Calculated properties

Crystal	Symmetry	Theory	Formation energy per atom [eV/atom]
Y₃AlN	#221	r2SCAN	-1.1